- In3AlO6 (R-3), Sn on In's site: r²SCAN with HSE06 band edges (remark: further charges may be stable) donor level (0/1+) above E_v 3.31 eV, donor ionization energy (0/1+) 0.03 eV
- GeS2 (P21/c): r²SCAN+rVV10 area-normalized exfoliation energy 10.9 meV/Å², E_exf per atom 49 meV/atom, ionisation energy I of the free-standing layer 6.77 eV, χ (monolayer) 3.80 eV, vertical distance between the top and bottom atoms of a layer 3.57 angstrom
- Mg5Se4S (Immm), neutral S vacancy, S-rich: r²SCAN defect formation enthalpy ΔH_f 4.8 eV
- 4H-SiC (P63mc), substitutional Cl on the C site: HSE (remark: another spin is within 0.1 eV) spin magnetic moment in the +1 charge state 0 μ_B
- Ba3TaAs3O (Pnma), (010) surface, ending in Ba over As: r²SCAN+rVV10 computed surface band gap 1.21 eV
- Ba3Al5 (P63/mmc), (10-10) surface, ending in half a plane of Ba over 2 Al: r²SCAN outward displacement of the outermost Ba atoms relative to the slab centre -0.38 angstrom
- Zn2MoO4(TeO3) (P21), substitutional Al on the Zn site, site 2a at 0.02 0 0.26: r²SCAN with HSE06 band edges donor level (0/1+) above E_v 3.61 eV, donor ionization energy (0/1+) 1.19 eV
- (011) MnP-type NiSi surface (Pnma), outermost layer Si, subsurface Ni: r²SCAN specific surface energy 1.7 J/m²
- CuAuGa2O4 (P-6m2), (10-12) surface, ending in half a plane of O over CuO, from the bulk band edges: r²SCAN CBM depth below vacuum 4.7 eV
- Sr2P2O7 (Pnma), (001) surface, ending in O (out of 3 O) over P, O, 2 O (out of 3 O) and Sr, from the bulk band edges: HSE valence band maximum below the vacuum level 9.5 eV
- (001) CeRu2B2 surface (Fddd), outermost layer Ru, subsurface CeB2: r²SCAN mean tensile surface stress (τ_11 + τ_22)/2 0.0 N/m
- V1.25Ga0.75O3 (C2/c), configurationally random alloy: HSE computed electronic band gap 2.5 eV
- monoclinic ZrO2, complex of an O vacancy and an interstitial H atom: r²SCAN double acceptor level (2-/1-) above E_v 4.30 eV
- In2Ti2O7 (C2/m), Mg on In's site: r²SCAN with HSE06 band edges zero-phonon line energy E_ZPL for capture of an electron by the defect with charge 0 3.85 eV, relaxation energy for electron capture in charge state 0 1.31 eV, ⟨ħω⟩ (e⁻ capture, initial q = 0) 60 meV, lower-bound Huang-Rhys factor for capture of an electron by the defect with charge 0 22.0, classical electron capture barrier for charge state 0 1.22 eV, peak photon energy emitted if electron capture by the 0 charge state is radiative 2.54 eV
- (211) LaCu2O4 surface (I41/a), outermost layer O, subsurface LaO: r²SCAN work function Φ 4.6 eV
- MgNi4O5(O2)2 (P2/c), (010) surface, ending in 2 O over 2 O and Mg, from the bulk band edges: HSE CBM depth below vacuum 4.9 eV
- K2Zr(BO3)2 (R-3m), Nb on Zr's site: r²SCAN with HSE06 band edges PL FWHM (300 K, hole capture, initial charge 0) 0.80 eV
- Si2N2O (Cmc21), P on Si's site next to interstitial H: r²SCAN metastable donor level (0/1+) above E_v 1.20 eV, metastable acceptor ionization energy (1-/0) 4.82 eV, metastable double acceptor level (2-/1-) above E_v 4.26 eV
- (01-12) Cs3(B12H12)Cl surface (R-3m), outermost layer a half-occupied layer of Cs2H4, subsurface H: r²SCAN specific surface energy 0.2 J/m²
- Hf4TiN4 (I4/m), Hf_Ti–Ti_Hf double antisite, charge: 0: r²SCAN formation energy of a close antisite pair 0.11 eV
- Ba2RhIn (Cm): r²SCAN+rVV10 area-normalized exfoliation energy 30.7 meV/Å², E_exf per atom 143 meV/atom, density of states D(E_F) of the free-standing layer 1.04 per eV per atom, work function of the layer 2.40 eV, net magnetic moment of the monolayer 0.69 μB per formula unit
- PtSi3P2 (P1), Si vacancy, site 1a at 0.2 0.74 0.84, in the growth that favours it most: r²SCAN with HSE06 band edges (remark: further charges may be stable) formation energy ΔE_f with the Fermi level at the center of the bandgap 2.73 eV
- (110) CsTaB2O6 surface (Pmn21), outermost layer O (out of BO2), subsurface BO (out of BO2) and 2 O, from the bulk band edges: r²SCAN CBM depth below vacuum 2.1 eV
- LaYO3 (Ibca): r²SCAN formation enthalpy -3.7 eV per atom